| compound | space group | system | method | remark | optimized spacing between atomic layers 1 and 2 counted from the top surface (negative since the layers have crossed) [angstrom] | geometry-optimised interlayer separation (layers 2 and 3 from the top) [angstrom] | geometry-optimised interlayer separation (layers 3 and 4 from the top) [angstrom] |
|---|---|---|---|---|---|---|---|
| CoSi | P213, No. 198 | freestanding 1.31 nm (100) film, 24 atomic layers, both faces Co/Si-terminated and cut 0.87 Å above the next Co/Si layer | r²SCAN | magnetic here, unlike the bulk, perhaps spuriously | -0.023 | 0.610 | 0.262 |